First-principles data

1. a-InGaZnO₄ cooled at a rate of 3 × 10¹² K/s, O atom (bonded to 2 In and 1 Ga; 3.68 Å from the defect) at an O vacancy holding one H (charge -1; as H on metal; the missing O was bonded to 1 Ga and 3 Zn; nearest metals Zn at 2.0 Å, Ga at 2.0 Å, In at 2.1 Å, Zn at 2.8 Å and Ga at 2.9 Å): r2SCAN (remark: such values missed their lab check; a learned potential made the glass; metals trap two of the electrons, and in HSE06 such forms are almost never as stable as charge +1) ¹⁷O QCC (C_Q) 2.40 MHz, EFG asymmetry parameter η 0.18